{"compound": "(100)-(2×1) Si₀.₅Ge₀.₅ with one H on each dimer atom", "system": "etch step (*Si)GeF3 + HF(g) + H2O(g) → *SiH + GeF4(g) + H2O(g) (HF breaking the last Ge-Si back bond, with H2O as the proton's relay; once the site has reacted with 2 HF), reactant-state bonds at one Ge centre: r(Ge–F) = 1.72/1.74/1.74 Å, r(Ge–Si) = 2.39 Å, cell area = 1.22 nm²", "method": "r²SCAN+rVV10", "remark": "one random arrangement of the alloy", "Si-H distance of the newly formed bond in the product [Å]": 1.49}
{"compound": "clean RuAl(110)", "system": "surface Ru atom (bonded to 6 Al and 4 Ru, and to Br of the adsorbate; 0.1 Å above the adsorbate-free surface's top heavy atom; one of 4 alike) beside reacted Br2 (split into 2 × Br (on Ru)), adsorption density 1.00 nm⁻²", "method": "r²SCAN ΔSCF on r²SCAN+rVV10 geometries", "remark": "its lab check passed, but had no case like this; other products may be lower", "ΔEB(Ru 3d5/2) relative to the substrate line [eV]": 0.08, "initial-state component of the Ru 3d5/2 binding energy shift with respect to the substrate line [eV]": 0.20, "Ru 3d5/2 XPS shift due to final-state effects, measured from the substrate's own peak [eV]": -0.12}
{"compound": "clean rutile TiO₂(110) surface after O → 2 F exchange at 5.2 O sites per nm²", "system": "reaction O(surface) + F2(g) → 2 F(surface) + 1/2 O2(g), in-plane supercell area: 1.15 nm2", "method": "RPBE//r²SCAN+rVV10", "remark": "not checked against measurements; sensitive to the slab's thickness", "average ΔE of reaction over the coverage range from zero to the present coverage [eV]": -4.07}
{"compound": "Cd-doped InP (F-43m, 6.1×10²⁰ cm⁻³, 3.12% of In sites substituted)", "system": "dopants: neutral and periodic, lattice: undoped r2SCAN+rVV10, site symmetry: -43m", "method": "r²SCAN", "remark": "not checked against measurements", "mean nearest-neighbour distance of cadmium [Å]": 2.546, "shift of Cd away from its nominal lattice site [Å]": 0.00, "average nearest-neighbor distance of the replaced atom in the undoped crystal [Å]": 2.549}
{"compound": "decomposition of an adsorbed C6 chain to adsorbed CCCC and adsorbed C2 on the (0001) surface of ruthenium", "system": "chain-C6: a chain of bare carbon atoms", "method": "harmonic transition-state theory on rev-vdW-DF2", "remark": "this method missed its lab check on barriers", "log10 k_fwd (s⁻¹) at 200 °C": -1.2, "log10 k_fwd (s⁻¹) at 300 °C": 1.1, "log10 k_fwd (s⁻¹) at 400 °C": 2.8, "base-10 logarithm of the per-site reverse rate constant in s⁻¹ at 300 °C and unit coverages": 1.5}
{"compound": "pristine Rh(111)", "system": "surface Rh atom (bonded to 9 Rh, and to Cl of the adsorbate; level with the adsorbate-free surface's top heavy atom; one of 5 alike) beside reacted SiCl4 (split into Cl3Si (on Rh) and Cl (on Rh)), adsorption density 1.01 nm⁻²", "method": "r²SCAN+rVV10", "remark": "other products may be lower", "lower end of the Rh–Rh bond-length range [Å]": 2.62, "d_max(Rh–Rh) [Å]": 2.76, "r(Rh_surf–Cl_ads) [Å]": 2.43}
{"compound": "p(2×1)-O/Mo(110) (0.5 ML, threefold hollow)", "system": "Mo atom (bonded to 5 Cl) of intact adsorbed MoCl5, adsorption density 0.89 nm⁻²", "method": "r²SCAN+rVV10", "remark": "partly dissociated, with a bond stretched by over 18%; at best metastable, as a reacted form is lower", "shortest Mo–Cl bond length [Å]": 2.23, "longest Mo-Cl bond distance [Å]": 2.66, "height above the topmost non-hydrogen atom of the adsorbate-free surface [Å]": 3.0}
{"compound": "aqueous cleavage of the Ge-N bond of Ge(OH)3-NHGeH3 (a cluster model of germanium oxynitride) by HF2⁻", "system": "3 additional explicit H₂O, etchant at 1 mol L⁻¹, associative reaction path", "method": "ωB97M-V/SMD//B3LYP-D4", "remark": "this method missed its lab check", "gas-phase ΔEel part of the activation Gibbs energy at 25 °C [kJ mol⁻¹]": 10.1, "implicit solvation term in ΔG‡ (25 °C) [kJ mol⁻¹]": 29.8, "ZPE contribution to ΔG‡ at 25 °C [kJ mol⁻¹]": -5.8, "thermal enthalpy contribution to the Gibbs free energy of activation at 25 °C [kJ mol⁻¹]": 0.7, "−TΔS‡ at 25 °C [kJ mol⁻¹]": -2.9}
{"compound": "clean Al(111) surface after uptake of 7.3 Br atoms/nm²", "system": "removal of one surface atom as AlBr3(g), in-plane supercell area: 0.83 nm2", "method": "rev-vdW-DF2//r²SCAN+rVV10", "remark": "not checked against measurements; a rebuilt layer, which a real surface needn't reach; an upper bound", "ΔE_removal at the most favorable site found, with any ligands drawn from the surface [eV]": 1.07}
{"compound": "the gas-phase dissociative ionization e⁻ + SiMe2I → SiMeI⁺ + CH3 + 2 e⁻", "method": "PBE0-D3(BJ)//ωB97X-D3(BJ)", "remark": "not checked against measurements", "Eth (thermochemical, 0 K) [eV]": 10.66}
{"compound": "gas-phase ion-pair dissociation e⁻ + SF₆ → SF₅⁺ + F⁻ + e⁻", "method": "ωB97M-V//ωB97X-D3(BJ)", "remark": "not checked against measurements", "Eth (thermochemical, 0 K) [eV]": 10.64}
{"compound": "hydroxylated alpha-Al₂O₃ (0001) surface with 15.3 bridging OH groups per square nanometre", "system": "reaction O-H* + B2H6 → O-B2H5* + H2 (first ligand exchange), 1.37 nm² simulation cell", "method": "r²SCAN+rVV10", "remark": "other bonds change too", "zero-point correction to the activation barrier (from an intermediate) [eV]": -0.16, "zero-point energy correction to the transition-state energy relative to the separated reactants [eV]": -0.12, "change in zero-point energy from the separated reactants to the separated products [eV]": -0.22}
{"compound": "AlMe3 adsorbed on bare Ge(111), with adatoms and rest atoms (2×2)", "system": "coverage 0.60 per nm², reacted: split into AlC2H6 (on Ge) and CH3 (on Ge), 1 Al-C bond opened", "method": "rev-vdW-DF2//r²SCAN+rVV10", "remark": "the same calculation in r2SCAN+rVV10 missed its lab check; counts from the monomer, though the vapour can be largely dimers; other products may be lower", "reactive adsorption energy from the gas (negative if exothermic) [eV]": -1.31}
{"compound": "bare W(110) surface", "system": "tetrakis(dimethylamido)hafnium adsorbed on a full inhibitor layer of 2,2,6,6-tetramethyl-3,5-heptanedione (enol) (bound by Hthd → C11H19O2* + ½ H2; 1.3 per nm²), 1.48 nm² periodic slab model", "method": "transition-state theory on rev-vdW-DF2//r²SCAN+rVV10", "remark": "not checked against measurements; with estimated vibrations", "150 °C rate constant for desorption as the intact molecule, as log10(k/s⁻¹)": 11.9}
{"compound": "otherwise clean GaN(10-10)", "system": "reaction H* + H* → H2(g) (recombinative desorption) at two top atoms that surface each other across a trough (Ga-H and N-H), 1.32 nm² cell", "method": "ωB97M-V//r²SCAN+rVV10", "remark": "r2SCAN+rVV10 missed its lab check on barriers", "activation energy Ea [eV]": 1.61, "reverse barrier from the adsorbed products [eV]": 0.27, "overall energy barrier including desorption (largest rise from any state to a later one) [eV]": 1.61}
{"compound": "amorphous Si₃N₄ slab terminated by NH₂ (4.3 nm⁻²) and NH (4.3 nm⁻²)", "system": "surface N atom (bonded to 2 H and 2 Si; donating an H bond to O; 1.0 Å below the adsorbate-free surface's top heavy atom) beside reacted hexafluoroacetylacetone (enol) (split into C5HF6O2 (with no bond to the surface) and H (on N)), adsorption density 0.86 nm⁻²", "method": "r²SCAN+rVV10", "remark": "one small patch, and a learned potential made the glass; the surface is metastable, as it has a lower form; other products may be lower", "shortest N–H bond length [Å]": 1.02, "longest N-H bond distance [Å]": 1.04, "shortest N–Si bond length [Å]": 1.83, "longest N-Si bond distance [Å]": 1.85, "r(H···O) as hydrogen-bond donor [Å]": 1.77}
{"compound": "a-Ga₂O₃", "system": "O atom (neighbours Ga at 1.87 Å (which has 4 O), Ga at 1.92 Å (5 O), Ga at 2.00 Å (6 O); 2.67 Å from the defect) at an O vacancy (charge +1; the missing O was bonded to 3 Ga; nearest metals Ga at 1.7 Å, Ga at 1.8 Å, Ga at 2.1 Å, Ga at 3.1 Å and Ga at 3.1 Å)", "method": "HSE06 on r²SCAN geometries", "remark": "not checked against measurements; a learned potential made the glass; this form is never the stable one in HSE06", "¹⁷O isotropic hfcc [MHz]": -66.6, "principal ¹⁷O HFCC (smallest in magnitude) [MHz]": -57.0, "intermediate-magnitude principal value of the ¹⁷O hyperfine tensor [MHz]": -57.5, "largest-magnitude principal value of the ¹⁷O hyperfine tensor [MHz]": -85.2}
{"compound": "InGaZnO₄ quenched into the amorphous state at 3 K ps⁻¹", "system": "Zn atom (bonded to 4 O at 1.97 to 2.07 Å), non-defective cell, melt-quench realization 8", "method": "r²SCAN with semicore states", "remark": "such values missed their lab check; a learned potential made the glass", "⁶⁷Zn quadrupolar coupling constant C_Q [MHz]": 26.9}
{"compound": "*Mo(HF)NF₄ → *MoNF₄ + *HF on β-Mo₂N(001) (Mo/N-terminated)", "method": "harmonic transition-state theory on optB88-vdW//rev-vdW-DF2", "remark": "the same calculation in rev-vdW-DF2 missed its lab check on barriers", "log10 k_fwd (s⁻¹) at 200 °C": 10.5, "log10 k_fwd (s⁻¹) at 300 °C": 11.0, "log10 k_fwd (s⁻¹) at 400 °C": 11.4, "base-10 logarithm of the per-site reverse rate constant in s⁻¹ at 300 °C and unit coverages": -0.8}
{"compound": "amorphous SiO₂ with 4.1 OH/nm²", "system": "reaction O-H* + PCl3 → O-PCl2* + HCl, 1.45 nm² periodic slab model", "method": "r²SCAN+rVV10", "remark": "not checked against measurements; one patch of a glass that a learned potential made; the slab has a lower form", "reaction energy from the separated reactants to the adsorbed products [eV]": -0.48, "ΔE, separated reactants → separated products [eV]": -0.09, "energy required to desorb the gaseous product [eV]": 0.39}
{"compound": "hydrogen interstitial defect in amorphous In-Ga-Zn oxide of metal composition In:Ga:Zn = 1:2:1", "system": "site-averaged", "method": "HISS", "remark": "a learned potential made the glass; not checked against measurements", "Em,min for one proton hop to another O, q = +1 [eV]": 0.87}
{"compound": "hexagonal lanthanum oxide", "system": "oxygen divacancy (Vac_O–Vac_O), charge -2, spin 1, on the O site with 6 La at a mean 2.73 Å and the O site with 4 La at a mean 2.39 Å, about Cs symmetry, nucleus: La with 6 O at 2.38 to 2.85 Å, 3.69 Å from the atom with the most spin", "method": "HSE", "remark": "hardly checked against measurements for such a metal; the orbital term is left out, and may be large; the isotropic part lacks core polarization", "smallest-magnitude principal value of the HFC tensor A(¹³⁹La) [MHz]": -30.8, "intermediate-magnitude principal value of the HFC tensor A(¹³⁹La) [MHz]": -40.6, "largest-magnitude principal value of the ¹³⁹La hyperfine tensor [MHz]": -43.1}
{"compound": "gaseous As(CF3)3", "system": "name: tris(trifluoromethyl)arsine", "method": "B2GP-PLYP-D3(BJ)//ωB97X-D3(BJ)", "IE_v [eV]": 11.37, "IE_ad [eV]": 10.49}
{"compound": "C₂H₂ on Si-terminated hexagonal MoSi₂(101̄1)", "method": "optB88-vdW//rev-vdW-DF2", "remark": "the same calculation in rev-vdW-DF2 missed its lab check", "E_ads (negative if bound) [eV]": -2.68, "formation energy with CH₄(g) and H₂(g) as reference states [eV]": 1.75}